{"compound": "HfSSe", "space_group": "P3m1", "method": "HSE06@PBE", "theoretical min. direct gap [eV]": 2.536}
{"compound": "MgCaCl4", "space_group": "P2/m, #10", "method": "HSE06@PBE", "theoretical min. direct gap [eV]": 6.440}
{"compound": "KAuSeO6", "space_group": "P312, #149", "system": "under 12 GPa", "method": "GW (G0W0 from PBE)", "theoretical min. direct gap [eV]": 3.087}
{"compound": "spinel CdIn2O4", "space_group": "Fd-3m", "system": "-3% biaxial strain in the (110) plane", "method": "LDA (VWN)", "theoretical min. direct gap [eV]": 0.884}